{"formula": "InGaZnO4", "sg": "P2/m", "case": "V_{Zn} defect, Ga and Zn ordered in rows, charge -1, spin 1/2, about Cs symmetry, nucleus: Ga with 5 O at 1.85 to 2.18 Å, 4.46 Å from the atom with the most spin, mean of 2 alike", "xc": "HSE06", "remark": "this charge is never the stable one; the isotropic part lacks core polarization", "gallium-69 contact hyperfine constant [MHz]": -6.47, "⁶⁹Ga anisotropic hyperfine parameter b (A∥ = a + 2b) [MHz]": 0.40}
{"formula": "GaN", "case": "Ge_{N} defect, charge +2, spin 3/2, about C3v symmetry, nucleus: Ga with 3 N at 1.90 Å and 1 Ge at 2.41 Å, 2.41 Å from the atom with the most spin", "xc": "PBEsol on HSE06 geometries", "remark": "the isotropic part lacks core polarization", "gallium-69 contact hyperfine constant [MHz]": -31.2, "⁶⁹Ga anisotropic hyperfine parameter b (A∥ = a + 2b) [MHz]": 14.3}
{"formula": "monoclinic Ga2O3", "case": "C_{O}-N_{O} pair, charge 0, spin 1/2, on the O site with 3 Ga at a mean 1.87 Å and the O site with 3 Ga at a mean 1.87 Å, about Cs symmetry, nucleus: Ga with 5 O at 1.94 to 2.10 Å and 1 N at 2.06 Å, 2.94 Å from the atom with the most spin", "xc": "PBEsol on HSE06 geometries", "remark": "this charge is never the stable one; the isotropic part lacks core polarization", "gallium-69 contact hyperfine constant [MHz]": -22.2, "⁶⁹Ga anisotropic hyperfine parameter b (A∥ = a + 2b) [MHz]": -0.59}
{"formula": "GaP", "case": "V_{P} defect, charge +2, spin 1/2, about C3v symmetry, nucleus: Ga with 3 P at 2.31 Å, 4.32 Å from the atom with the most spin", "xc": "PBEsol on HSE06 geometries", "remark": "this charge is never the stable one; the isotropic part lacks core polarization", "gallium-69 contact hyperfine constant [MHz]": 23.4, "⁶⁹Ga anisotropic hyperfine parameter b (A∥ = a + 2b) [MHz]": 23.2}
{"formula": "GaAs", "case": "V_{Ga} defect, charge -2, spin 1/2, about C3v symmetry, nucleus: Ga with 4 As at 2.45 to 2.46 Å, 6.21 Å from the atom with the most spin, mean of 3 alike", "xc": "r2SCAN on HSE06 geometries", "remark": "sensitive to the k-mesh; the isotropic part lacks core polarization; in a test radical the isotropic part was over 25% off the all-electron value", "gallium-69 contact hyperfine constant [MHz]": 4.70, "⁶⁹Ga anisotropic hyperfine parameter b (A∥ = a + 2b) [MHz]": 2.74}